DFT results

When cubic strontium molybdenum trioxide is calculated with r2SCAN meta-GGA, the K0 is 191 GPa.